First-principles data

PET-OMat-S (machine-learned potential) run on Mo4Cu (I4/m, No. 87) finished: bulk modulus = 212 GPa
HSE12 run on Au3Zn (P4/mmm, No. 123) finished: bulk modulus = 135 GPa
PET-OMat-S (machine-learned potential) run on TaSi4C5 (P3m1) (remark: doubtful: the cell is unstable against strain in DFT) finished: bulk modulus = 201 GPa
MACE-MPA-0 (machine-learned potential) run on Ir3Ga2Al (P4/mmm, No. 123) finished: bulk modulus = 251 GPa
HSE06 run on Pb4Si3C (P3m1, No. 156) finished: bulk modulus = 55 GPa
GGA-PBEsol run on Sn3SbO4F3 (R3, No. 146) finished: bulk modulus = 16 GPa
GGA-PBEsol run on MgTiIrTl (F-43m) finished: bulk modulus = 143 GPa
r²SCAN run on Mg3Cu6Al2Ga (C2/m) finished: bulk modulus = 102 GPa
GGA-PBEsol run on GaAl2P3 (Imm2) finished: bulk modulus = 86 GPa
PET-OMAD-S+D3(BJ) (machine-learned potential) run on Cs2TeBr4I2 (C2/m) finished: bulk modulus = 19 GPa
PET-OMat-S (machine-learned potential) run on AlGeP (P3m1, No. 156) finished: bulk modulus = 72 GPa
PET-OMAD-S (machine-learned potential) run on BaNiBr6 (R-3m, No. 166) finished: bulk modulus = 26 GPa